Formula  Symmetry  Theory  Sizes of the largest moments within atomic spheres (Ti) [μB]
NaLi<sub>2</sub>TiCl<sub>6</sub>  No. 1  DFT-HSE06  0.83